Computed values

LiWS2 (P-1) was studied in DFT (r2SCAN), where its density equals 6.78 g/cm³, its energy above competing phases equals 106 meV/atom and its cohesive energy equals 4.83 eV/atom.
Within HSE06 with spin-orbit coupling, Cs2BaSrBi2 (P21/m) is found to have an excess of the least direct gap over the band gap by HSE06 with spin-orbit coupling of 0.02 eV and a narrowing of HSE06's band gap by spin-orbit coupling of 0.38 eV.